DFT results

clean molybdenum (110) surface, reaction InMe3 → InMe2* + Me* (InMe3 = trimethylindium) at a full inhibitor layer of butanethiol (bound by BuSH → C4H9S* + ½ H2; 5.9 per nm²), less one molecule per cell,, in-plane cell area 1.54 nm², pressure of the gas 10 Pa
functional: transition-state theory on r2SCAN+rVV10
remark: not checked against measurements; from a constrained structure, not a true saddle; the inhibitors move aside, over an unknown barrier; the top may be a constrained point on the way into the layer; with estimated vibrations
Arrhenius activation energy of the reaction from the adsorbed state (250 °C): 0.59 eV
log10 of the prefactor of the reaction from the adsorbed state in s⁻¹ (250 °C): 11.1
log10 of the rate constant of the reaction from the adsorbed state in s⁻¹ (250 °C): 5.4
log10 of the reaction probability per collision (250 °C): -8.2

Ru(0001), with a quarter layer of O in hcp hollows (2×2), surface Ru atom (bonded to H, O and 9 Ru; 1.1 Å below the adsorbate-free surface's top heavy atom; one of 2 alike) beside the adsorbed product of the step N2H4 → NHNH2* + H* (N2H4 dissociates at a bond to H), coverage 0.99 per nm²
functional: r2SCAN on r2SCAN+rVV10 geometries
remark: the product may have lower forms
Bader charge of Ru (ground state): 0.27 e
Bader charge of Ru (with the core hole, counting its charge): -0.05 e

amorphous In-Ga-Zn oxide (In:Ga:Zn = 3:1:1), Zn atom (bonded to 4 O; 2.57 Å from the defect) at an O vacancy holding two H (charge +2; as one H on metal and a hydroxyl; the missing O was bonded to 3 In; nearest metals In at 1.8 Å, In at 2.5 Å, In at 2.7 Å, Zn at 3.3 Å and In at 3.5 Å)
functional: r2SCAN
remark: such values missed their lab check; a learned potential made the glass
quadrupole coupling C_Q of ⁶⁷Zn: 20.4 MHz
field-gradient asymmetry η: 0.54

gas-phase dissociative ionization e⁻ + SnMe(OH) → Sn(OH)⁺ + CH3 + 2 e⁻
functional: ωB97M-V//ωB97X-D3(BJ)
remark: not checked against measurements
thermochemical threshold energy at 0 K: 9.15 eV

gaseous HfBr3, 10 Pa in N₂ diluent (100 Pa)
functional: unimolecular rate theory on r2SCAN-D4//PBE0-D3(BJ)
remark: the same calculation in ωB97M-V missed its lab check on main-group rates
log10 of an upper bound on the total one-step unimolecular decomposition rate in s⁻¹ (100 °C): -48.6
log10 of an upper bound on the total one-step unimolecular decomposition rate in s⁻¹ (200 °C): -35.5
log10 of an upper bound on the total one-step unimolecular decomposition rate in s⁻¹ (300 °C): -27.1
log10 of an upper bound on the total one-step unimolecular decomposition rate in s⁻¹ (400 °C): -21.3

wurtzite GaN doped with 16.7% Sc on the cation sites, film orientation (0001), biaxial strain -2%, one Ga₄₀Sc₈N₄₈ SQS, switching path: uniform, via layered hexagonal
functional: PBEsol
spontaneous polarization (half the charge switched along c): 135.0 μC/cm²

adsorbed NH₂ on rutile TiO₂(110) after chlorination to 2.6 terminal plus 2.6 bridging Cl per nm², molecularly adsorbed at 0.87 per nm²
functional: r2SCAN+rVV10
remark: not checked against measurements; depends on the slab's thickness
adsorption energy (negative if bound): -1.54 eV

polar orthorhombic (Pca21) ZrO2 with Tb on 6.25% of the cation sites and compensating vacancies on 1.56% of the O sites, stress-free, one quasi-random Zr30Tb2O63 cell
functional: r2SCAN+rVV10
remark: not checked against measurements
lattice constant a: 5.275 Å
lattice constant b: 5.086 Å
lattice constant c: 5.122 Å

Ni(tmeda)Cl2 adsorbed on Ni(111), tmeda: tetramethylethylenediamine
functional: detailed balance with unit sticking on optB88-vdW//rev-vdW-DF2
remark: the same calculation in rev-vdW-DF2 missed its lab check on binding energies; some starts fell apart, so it may be short-lived
log10 of the desorption rate constant in s⁻¹ (200 °C): -7.8
log10 of the desorption rate constant in s⁻¹ (300 °C): -3.6
log10 of the desorption rate constant in s⁻¹ (400 °C): -0.7

amorphous In2O3, O atom (bonded to 4 In; 3.96 Å from the defect) at an O vacancy (charge 0; the missing O was bonded to 4 In; nearest metals In at 2.0 Å, In at 2.0 Å, In at 2.4 Å, In at 2.7 Å and In at 4.0 Å)
functional: HSE06 on r2SCAN geometries
remark: such values missed their lab check; a learned potential made the glass; it may ionize in a larger cell
quadrupole coupling C_Q of ¹⁷O: -2.55 MHz

monoclinic (P21/c) HfO2 with Sr on 6.25% of the cation sites and compensating vacancies on 3.12% of the O sites, clamped to the polar phase's (001) plane at +2% biaxial strain, in its own lowest orientation, one quasi-random Hf30Sr2O62 cell
functional: r2SCAN+rVV10
remark: not checked against measurements
mean static permittivity (at fixed strain): 17.7
static permittivity normal to the film (at fixed strain, with its long axis in the film's plane and its twofold axis in the film's plane): 19.3
mean optical permittivity: 4.45
lowest principal static permittivity (at fixed strain): 15.3
middle principal static permittivity (at fixed strain): 18.2
highest principal static permittivity (at fixed strain): 19.5

lutetium monosilicide (Cmcm), V_{Si} defect
functional: LAK + defect scattering theory
remark: not checked against measurements
residual resistivity in the dilute limit (averaged over directions): 60.7 μΩ cm per at.%